1. the first intermediate in the aqueous cleavage of the Si-Si bond of SiH2F-SiH3 (a cluster model of silicon) by NH2O⁻, 3 further explicit waters, etchant at 1 mol/L, associative path; at this point: adduct: B3LYP-D4/C-PCM length of the Si–Si bond to the leaving group 2.357 Å, Si-O bond length (entering group) 1.860 Å, new bond–leaving group bond angle 91 deg